Simulation summary

monoclinic Na2Zn3SnAs4 (Cm, No. 8) by r²SCAN (remark: only rough, in a semimetal) → principal plasma energy ratio ħω_p,mid/ħω_p,max 0.72